Compound	Space group	Theory	ρ [g/cm^3]	E_hull (compound itself excluded from the hull) [meV atom⁻¹]	Atomization energy per atom [eV atom⁻¹]
MgNiIn4Al4F30	#2	r2SCAN+rVV10	4.21	14	4.67